Simulation summary

rhombohedral MoGaO2 (space group R-3m) by PET-MAD-S 1.6 (machine-learned potential) -> bulk modulus B_0 161 GPa
orthorhombic CaZnO2 (space group Pmmn), -2.4% (001) biaxial strain by vdW-DF2 -> hole conductivity effective mass (directional harmonic mean) 0.899 m_0
rhombohedral ordered Ga0.125Sc0.875N (space group R-3m) by PBEsol -> atomic volume 11.0 Å^3/atom
monoclinic CuMn3Ag2 (space group Pm) by PBEsol -> total magnetic moment per atom 0.64 μ_B/atom
orthorhombic MnFe8Pt2Pd (space group Amm2) by EV93 (remark: not the ground state) -> spin polarization P close to the Fermi level -61.07 %, maximum site-projected spin moment 3.531 μB
Mg4Sc5Ni (space group P4/mmm) by MACE-MPA-0 (machine-learned potential) -> arithmetic mean of the Voigt and Reuss shear moduli 25.19 GPa, E_Hill 65.09 GPa, stiffness matrix element C11 101.8 GPa, stiffness matrix element C12 21.27 GPa, stiffness matrix element C13 45.49 GPa, stiffness matrix element C33 53.47 GPa
orthorhombic Ti2V2CN3 (space group Cmmm), uniaxial [001] strain of +3.6% by r²SCAN -> a-axis length 5.878 Å, lattice parameter b 8.325 Å, lattice constant c 3.073 Å, crystal density 5.558 g/cc, nearest-neighbor distance averaged over all atoms 2.057 Å, minimum distance from Ti to its nearest neighbors 2.061 Å
trigonal Mg5ZnS2Te4 (space group P3m1) by HSE06 -> formation enthalpy -1.07 eV/atom